Calculated properties

* NH₂/NH-terminated β-Si₃N₄(0001) (6.0 NH₂ nm⁻², 6.0 NH nm⁻²), band of the symmetric N-H stretch of weakly hydrogen-bonded NH2 bonded to Si (2 modes per cell) at the reacting site before the step N-H* + SiMe2(NMe2)2 → N-SiMe(NMe2)2* + CH4, 1.5 nm² per periodic cell: rev-vdW-DF2 (remark: such values missed their lab check in r2SCAN+rVV10) harmonic wavenumber (intensity-weighted mean) 3392 cm-1
* CH3OH adsorbed on Al/Ir-terminated IrAl(110): optB88-vdW//rev-vdW-DF2 (remark: the same calculation in rev-vdW-DF2 missed its lab check) adsorption energy (negative if bound) -0.83 eV, formation energy (against CH4(g), H2O(g) and H2(g)) 0.32 eV
* hydroxylated α-cristobalite SiO₂(101) with 4.9 single silanols per nm², etch step (*O)Si(OH)3 + H2O(g) + H2O(g) → *OH + H2O(g) + Si(OH)4(g) (H2O breaking the last Si-O back bond, with a second H2O as the proton's relay; once the site has reacted with 2 H2O), 1.63 nm² slab cell: rev-vdW-DF2//r²SCAN+rVV10 (remark: r2SCAN+rVV10 missed its lab check on barriers; a higher saddle may lie on the way; the saddle covers only a later part of the step; the saddle covers only part of the step) reverse barrier (from the adsorbed products) 2.05 eV
* hydrogenated amorphous silicon nitride (SiN:H) with 20% H (modelled as Si44N62H26), one Kr atom: transition-state theory on rev-vdW-DF2 on r²SCAN+rVV10 geometries (remark: not checked against measurements; the glass is a bond-switching model; uncertain by an order of magnitude or more; a real film may be far more permeable) log10 of the permeability in mol/(m s Pa) (dilute gas, 25 °C, median over 5 cells) -83.6, log10 of the permeability in mol/(m s Pa) (dilute gas, 200 °C, median over 5 cells) -58.1, log10 of the permeability in mol/(m s Pa) (dilute gas, 400 °C, median over 5 cells) -45.2
* Si(111) covered by 1 ML Cl (one per top Si atom), etch step (*Si)2SiCl2 + F(g) → (*Si)SiCl2F + *Si• (F• breaking the Si-Si back bond; once the site has reacted with 1 Cl2), 1.15 nm² slab cell: rev-vdW-DF2//r²SCAN+rVV10 (remark: not checked against measurements; an adsorbed atom starts beneath the surface; includes the strain of a crowded layer) adsorption energy before reaction (negative if bound) -0.87 eV
* substrate-free ultrathin film of anatase-type TiO₂ (parent space group I41/amd, (101) orientation, 4 cation layers), lattice relaxed parallel to the surface, original as-cut areas, both faces bare: LDA on r²SCAN+rVV10 geometries (remark: not checked against measurements; these methods wrongly put other TiO2 phases below rutile) energy relative to the bulk rutile (P42/mnm) phase 190.2 meV per cation, energy of the crystal that it was cut from relative to the bulk rutile (P42/mnm) phase -35.8 meV per cation
* NiSi(010) (Pnma, b < a and b < c) with 14.2 F atoms per nm² adsorbed on the clean surface, reaction HF(g) → F(surface) + 1/2 H2(g), 1.13 nm² slab cell: rev-vdW-DF2//r²SCAN+rVV10 (remark: not checked against measurements; a rebuilt layer, which a real surface needn't reach; the starting surface has a lower form) mean reaction energy (from zero up to this coverage) -1.23 eV
* the reaction SiF3N(CH3)2* → SiF2N(CH3)2* + F* on Si-terminated CoSi2(111): harmonic transition-state theory on optB88-vdW//rev-vdW-DF2 (remark: the same calculation in rev-vdW-DF2 missed its lab check on barriers; the saddle is mainly another motion than the bond's breaking) log10 of the forward rate constant in s⁻¹ (200 °C) 5.2, log10 of the forward rate constant in s⁻¹ (300 °C) 6.2, log10 of the forward rate constant in s⁻¹ (400 °C) 6.9, log10 of the backward rate constant in s⁻¹ (300 °C, per site at unit coverages) 2.1, log10 of the reaction probability per collision from the gas (300 °C) -6.1
* (303̄4)[12̄10] symmetrical tilt boundary in hexagonal close-packed titanium: LDA + Landauer transport (remark: the same calculation in r2SCAN missed its lab check; its magnetic state is unsure) specific resistance of one spin channel alone (spin up) 4.90 fΩ m², specific resistance of one spin channel alone (spin down) 4.90 fΩ m²
* charge-compensated Sm-doped tetragonal HfO₂ (P42/nmc) with Sm on 18.8% of cation sites and vacancies on 4.69% of O sites, stress-free, Hf₂₆Sm₆O₆₁ SQS supercell, one configuration: r²SCAN+rVV10 (remark: the tetragonal cell is distorted, and is tetragonal only on average; nearer to cubic than to tetragonal) mean Bader charge of Sm 2.21 e, mean Bader charge of Hf 2.73 e, mean Bader charge of O -1.38 e
* amorphous Al₂O₃ capacitor with Mo(110) electrodes and 6.2 excess O atoms per nm², model's 2 Mo atoms bonded to seven Mo and three O in the electrode in a stack: PBEsol on r²SCAN geometries (remark: atoms' shifts narrowly missed their lab check; one small model of the interface; the stack has a lower, rebuilt form) mean initial-state Mo 3d binding-energy shift (relative to the mean line inside the electrode) 0.48 eV, lowest initial-state Mo 3d binding-energy shift (relative to the mean line inside the electrode) 0.40 eV, highest initial-state Mo 3d binding-energy shift (relative to the mean line inside the electrode) 0.56 eV
* the gas-phase dissociative electron attachment e⁻ + Ru(C6H6)(C4H6) → Ru(C6H6)⁻ + 1,3-C4H6, ligand: butadiene: B2GP-PLYP-D3(BJ)//ωB97X-D3(BJ) (remark: not checked against measurements) thermochemical threshold energy at 0 K 3.43 eV
* gaseous SnH2(CF3)⁻, singlet, anion of: dihydrido(trifluoromethyl)tin: ωB97X-D3(BJ) Hirshfeld charge on the Sn atom -0.21 e, Hirshfeld charge on each H atom -0.18 e, Hirshfeld charge on the trifluoromethyl ligand -0.44 e
* c-BAs, hydrogen hopping between interstitial positions, path: the lowest for long-range travel, charge -1: DFT (PBEsol) (remark: not checked against measurements) migration barrier 0.92 eV, migration volume (positive if pressure raises the barrier) 0.7 Å³, slope of the migration barrier with tensile biaxial strain in the (001) plane (minimum over orientations) -51 meV/%, slope of the migration barrier with tensile biaxial strain in the (001) plane (maximum over orientations) 76 meV/%, slope of the migration barrier with tensile strain under uniaxial stress along [110] (minimum over orientations) -116 meV/%, slope of the migration barrier with tensile strain under uniaxial stress along [110] (maximum over orientations) 66 meV/%
* In-doped Si₃Ge (P-4m2, 1.04% of Si sites substituted, 3.8×10²⁰ cm⁻³), ordered alloy, periodic array of neutral dopants, site beside 2 Si and 2 Ge, at the undoped r2SCAN lattice, site symmetry mm2, no spin-orbit coupling: LAK on r²SCAN geometries (remark: not checked against measurements; another form is close in energy, and other methods may prefer it) Fermi level below the valence band edge (undoped host with as many holes in jellium) 0.182 eV
* the gas-phase dissociative electron attachment e⁻ + AlCl(OH) → Al(OH) + Cl⁻: B2GP-PLYP-D3(BJ)//ωB97X-D3(BJ) (remark: not checked against measurements) thermochemical threshold energy at 0 K -0.52 eV
* TiN (Fm-3m), under a constant hydrostatic pressure of 8 GPa, in tension along [100], other stresses relaxed, stress and strain counted from the hydrostatic state: DFT (r2SCAN) transverse strain (along [010], at 1% tensile strain) -0.2 %, transverse strain (along [010], at 2.5% tensile strain) -0.4 %, transverse strain (along [010], at 5% tensile strain) -0.8 %, transverse strain (along [010], at 7.5% tensile strain) -1.1 %
* ZnInGaO4 (R3m), Sc on In's site, ordered model, neutral, 1e20 defects/cm³, 300 K, relaxation-time approximation: HSE06 (partly with r²SCAN force constants) + T-matrix and Boltzmann transport (remark: the same calculation in r2SCAN missed its lab check; the real, disordered material conducts heat much less well) phonon frequency (below which 50% of the heat is carried) 1.8 THz, phonon mean free path (below which 50% of the heat is carried) 180 nm
* hexagonal La₂O₃, Zn_{La}, total magnetic moment 3 μB for q = +2 and 2 μB for q = +1: DFT (r2SCAN) (remark: the same atoms are lower as another defect; the spin is unsure; one charge would lose its carrier to a band; the host itself traps this carrier about as well; this method missed its lab check) transition level above valence band (+2/+1) -0.08 eV, transition level below conduction band (+2/+1) 4.31 eV
* Si₀.₅Ge₀.₅(100) with Si–OH and Ge–H on every dimer, alternating between the two sides of the row, etch step (*Ge)(*GeH)(*Si)Si(OH) + H2O(g) + H2O(g) → (*Ge)(*GeH)Si(OH)2 + *SiH + H2O(g) (H2O breaking the Si-Si back bond, with a second H2O as the proton's relay), initial d(Si–O) = 1.66 Å, d(Si–Si) = 2.36 Å, d(Si–Ge) = 2.40 and 2.47 Å at the reacting Si, 2.36 Å bond cleaved, 1.22 nm² supercell: rev-vdW-DF2//r²SCAN+rVV10 (remark: r2SCAN+rVV10 missed its lab check on barriers; one random arrangement of the alloy) activation barrier (from the adsorbed state) 1.67 eV, transition-state energy (relative to the separated reactants) 0.36 eV, reverse barrier (from the adsorbed products) 1.34 eV
* Rh₃Te₄ (C2/m, monoclinic), r2SCAN-relaxed structure, b < c < a: LAK + Boltzmann transport with a constant mean free path (remark: the same calculation in r2SCAN missed its lab check) apparent carrier density from the size of the mean Hall coefficient at 295 K 1.82 ×10²² cm⁻³, Hall mobility at 295 K per nm of mean free path 1.60 cm²/(V s)
* coherent Rh(111)/Ru(0001) interface doped with O, most strongly binding interstitial site, one solute atom every 0.75 nm², supercell of 1:1 surface cells, 0° in-plane rotation, -0.6% and -0.6% strain on the Ru side: DFT (r2SCAN) (remark: not checked against measurements; an idealized interface, with no sites tried inside the Ru) segregation energy from an interstitial site in bulk Rh (negative if bound) -0.22 eV
* gas-phase reaction HfCl3(StBu) → HfCl3 + StBu: a collision-limit estimate on r²SCAN-D4//PBE0-D3(BJ) (remark: not checked against measurements) log10 of an upper bound on the high-pressure rate constant in s⁻¹ (200 °C) -22.0, log10 of an upper bound on the high-pressure rate constant in s⁻¹ (300 °C) -14.8, log10 of an upper bound on the high-pressure rate constant in s⁻¹ (400 °C) -9.7
* amorphous In-Ga-Zn oxide (In:Ga:Zn = 2:2:1), O atom (bonded to 1 In and 2 Ga; 3.41 Å from the defect) at interstitial H (charge +1; as a hydroxyl; nearest metals Ga at 2.4 Å, In at 2.5 Å, Ga at 2.7 Å, Ga at 2.8 Å and In at 3.2 Å): DFT (r2SCAN) (remark: such values missed their lab check; a learned potential made the glass; the sign means little, as η is near 1) quadrupole coupling C_Q of ¹⁷O 4.05 MHz, field-gradient asymmetry η 0.96